Simulation summary

r²SCAN + SOC + Boltzmann transport with a constant relaxation time run on D024 TiPt3, r²SCAN geometry (remark: the same calculation in r2SCAN missed its lab check on Hall coefficients for a constant mean free path) finished: low-field ordinary Hall constant at 295 K for a field applied along the a direction (positive if hole-like) = 60.6 ×10⁻¹⁰ m³/C, 295 K low-field ordinary Hall coefficient (B along c, electrons negative, holes positive) = 201 ×10⁻¹⁰ m³/C, orientation-averaged normal Hall coefficient at 295 K (low field, negative for n-type conduction) = 107 ×10⁻¹⁰ m³/C